{"compound": "bare Cu(111) surface", "system": "C atom (bonded to 3 H and C; one of 3 alike) of intact adsorbed tBuOH, 1.14 nm⁻² coverage", "method": "r2SCAN ΔSCF on r2SCAN+rVV10 geometries", "remark": "its lab check passed, but had no case like this; the hole is probably overscreened in this small cell", "C 1s binding energy (referenced to the Fermi level, calibrated to one measured line) [eV]": 284.89}
{"compound": "amorphous HfO2 with 6.7 OH per nm²", "system": "C atom (bonded to 3 H and Si; one of 3 alike) of intact adsorbed SiMe3(OH), coverage 0.84 per nm²", "method": "HSE06 ΔSCF on r2SCAN+rVV10 geometries", "remark": "its lab check passed, but had no case like this; one small patch, and a learned potential made the glass", "C 1s BE (vs. E_vac of the adsorbate-free surface, one-point calibration to experiment) [eV]": 288.89}
{"compound": "α-cristobalite SiO2(101) surface with 2.4 OSi(CH3)3 and 2.4 OH groups per nm²", "system": "C atom (in a molecule with no bond to the surface; bonded to 2 H and 2 C; one of 2 alike) of intact adsorbed butanal, 0.61 nm⁻² coverage", "method": "r2SCAN ΔSCF on r2SCAN+rVV10 geometries", "remark": "its lab check passed, but had no case like this; one of several forms of this termination; at best metastable, as a reacted form is lower", "C 1s BE (vs. E_vac of the adsorbate-free surface, one-point calibration to experiment) [eV]": 290.12}
{"compound": "bare TiN(100)", "system": "C atom (in C2H5; bonded to 3 H and C) of the adsorbed product of the step ZnEt2 → ZnEt* + Et*, coverage 0.86 per nm²", "method": "RPBE ΔSCF on r2SCAN+rVV10 geometries", "remark": "its lab check passed, but had no case like this; the product may have lower forms", "C 1s binding energy (referenced to the Fermi level, calibrated to one measured line) [eV]": 284.94}
{"compound": "bare Mo(110) surface", "system": "C atom (bonded to 2 H, C and P) of intact adsorbed BuPO3H2, 0.65 nm⁻² coverage", "method": "PBEsol ΔSCF on r2SCAN+rVV10 geometries", "remark": "its lab check passed, but had no case like this; a charge-transfer final state, so the main line may lie higher", "C 1s binding energy (referenced to the Fermi level, calibrated to one measured line) [eV]": 286.06}
{"compound": "clean bixbyite In2O3(111) surface", "system": "C atom (bonded to H and 2 O, and to O of the surface) of intact adsorbed HCOOH, 0.56 nm⁻² coverage", "method": "HSE06 ΔSCF on r2SCAN+rVV10 geometries", "remark": "at best metastable, as a reacted form is lower; a bond of the surface opens", "C 1s BE (vs. E_vac of the adsorbate-free surface, one-point calibration to experiment) [eV]": 293.34}
{"compound": "pristine β-Si3N4(0001)", "system": "C atom (bonded to 3 H and Pt; C-Pt 2.03 Å; one of 2 alike) of intact adsorbed Pt(MeCp)Me3, 0.67 nm⁻² coverage", "method": "PBEsol ΔSCF on r2SCAN+rVV10 geometries", "remark": "its lab check passed, but had no case like this; the surface is metastable, as it has a lower form; partly dissociated, with a bond stretched by over 18%; at best metastable, as a reacted form is lower", "C 1s BE (vs. E_vac of the adsorbate-free surface, one-point calibration to experiment) [eV]": 289.39}
{"compound": "bare Ge(100), with buckled dimers (p(2×2))", "system": "C atom (in C2H6N; bonded to 3 H and N; one of 2 alike) of reacted Ta(NMe2)5 (split into C8H24N4Ta (on Ge) and C2H6N (on Ge)), coverage 0.78 per nm²", "method": "HSE06 ΔSCF on r2SCAN+rVV10 geometries", "remark": "its lab check passed, but had no case like this; other products may be lower", "C 1s BE (vs. E_vac of the adsorbate-free surface, one-point calibration to experiment) [eV]": 289.92}
{"compound": "bare Rh(111) surface", "system": "C atom (in C2H6Al; bonded to 3 H and Al) of the adsorbed product of the step AlMe3 → AlMe2* + Me*, 1.01 nm⁻² coverage", "method": "PBEsol ΔSCF on r2SCAN+rVV10 geometries", "remark": "its lab check passed, but had no case like this; the product may have lower forms", "C 1s binding energy (referenced to the Fermi level, calibrated to one measured line) [eV]": 283.48}
{"compound": "pristine GaN(10-10)", "system": "C atom (in C2H5; bonded to 2 H and C, and to Ga of the surface; one of 2 alike) of reacted AlEt3 (split into C2H5Al (on Ga and N) and 2 × C2H5 (on Ga)), 1.01 nm⁻² coverage", "method": "HSE06 ΔSCF on r2SCAN+rVV10 geometries", "remark": "its lab check passed, but had no case like this; other products may be lower", "C 1s BE (vs. E_vac of the adsorbate-free surface, one-point calibration to experiment) [eV]": 288.56}
{"compound": "hydroxyl-covered wurtzite-type ZnO(0001) bearing 5.6 bridge-bonded OH groups per square nanometer", "system": "C atom (in C5H14NOSn; bonded to H, 2 C and Sn) of the adsorbed product of the step O-Sn(iPr)(NMe2)2* + H2O → O-Sn(iPr)(NMe2)(OH)* + HNMe2 (earlier: Sn(iPr)(NMe2)3 binds at O-H and loses NMe2 as HNMe2), 0.92 nm⁻² coverage", "method": "PBEsol ΔSCF on r2SCAN+rVV10 geometries", "remark": "its lab check passed, but had no case like this; the slab has an unscreened polarization field; the slab's own field lowers the top's lines by roughly 0.2 eV against the substrate's; the product may have lower forms", "C 1s BE (vs. E_vac of the adsorbate-free surface, one-point calibration to experiment) [eV]": 287.90}
{"compound": "OH-terminated m-ZrO2(-111) (4.5 bridging OH nm⁻²)", "system": "C atom (bonded to 3 H and Si; one of 3 alike) of intact adsorbed SiMe3(OMe), 0.75 nm⁻² coverage", "method": "r2SCAN ΔSCF on r2SCAN+rVV10 geometries", "remark": "its lab check passed, but had no case like this; a bond of the surface opens", "C 1s BE (vs. E_vac of the adsorbate-free surface, one-point calibration to experiment) [eV]": 289.55}
{"compound": "pristine RuAl(110)", "system": "C atom (bonded to H and 2 C, and to Ru of the surface; one of 3 alike) of intact adsorbed CoCp2, 1.00 nm⁻² coverage", "method": "PBEsol ΔSCF on r2SCAN+rVV10 geometries", "remark": "its lab check passed, but had no case like this; partly dissociated, with a bond stretched by over 18%; may be in another magnetic state; at best metastable, as a reacted form is lower", "C 1s binding energy (referenced to the Fermi level, calibrated to one measured line) [eV]": 284.07}
{"compound": "bare Ir(111) surface", "system": "C atom (in C11H10Co2O5; bonded to O and Co, and to Ir of the surface; one of 2 alike) of the adsorbed product of the step CCTBA → CO* + C11H10Co2O5* (CCTBA dissociates at its Co-C bond), 0.98 nm⁻² coverage", "method": "r2SCAN ΔSCF on r2SCAN+rVV10 geometries", "remark": "its lab check passed, but had no case like this; the product may have lower forms", "C 1s binding energy (referenced to the Fermi level, calibrated to one measured line) [eV]": 285.60}
{"compound": "hydroxylated (0001) surface of α-Al2O3 with a bridging OH density of 15.3 nm⁻²", "system": "C atom (in a molecule with no bond to the surface; bonded to O and Co; one of 6 alike) of intact adsorbed dicobalt hexacarbonyl tert-butylacetylene, 0.73 nm⁻² coverage", "method": "r2SCAN ΔSCF on r2SCAN+rVV10 geometries", "remark": "its lab check passed, but had no case like this; less sure, as electrons probably drifted into a level that the hole pulls down", "C 1s BE (vs. E_vac of the adsorbate-free surface, one-point calibration to experiment) [eV]": 292.30}
{"compound": "bare Co(0001)", "system": "C atom (bonded to N and 2 C) of intact adsorbed benzotriazole, coverage 1.19 per nm²", "method": "RPBE ΔSCF on r2SCAN+rVV10 geometries", "remark": "its lab check passed, but had no case like this", "C 1s binding energy (referenced to the Fermi level, calibrated to one measured line) [eV]": 285.77}